compound & theory & barrier height for electrons going from the bottom layer to the top layer [eV] \\
\hline
SnS on GeS & r2SCAN+rVV10 with HSE06 band edges & 0.092 \\